Crystal  Symmetry  Case  Theory  Average DOS within approximately ±0.2 eV of the Fermi level [states/eV per atom]
Ni2CuAl2  P3m1  (11-20) surface, 7.9 Å film  DFT-PBEsol  0.546